A surface Cu atom (bonded to 9 Cu, and to Si of the adsorbate; level with the adsorbate-free surface's top heavy atom; Cu-Cu 2.49 to 2.58 Å, Cu-adsorbate Si 2.83 Å) beside reacted SiHCl3 (split into Cl2HSi (on Cu) and Cl (on Cu)) on clean Cu(111) surface (adsorption density 1.14 nm⁻²) was studied in PBEsol ΔSCF on r²SCAN+rVV10 geometries (remark: its lab check passed, but had no case like this; other products may be lower), where its core-level Cu 2p3/2 binding energy (from the Fermi level, calibrated to one measured line) equals 932.60 eV and its core-level Cu 2p3/2 binding-energy shift (relative to the substrate's own line) equals -0.21 eV.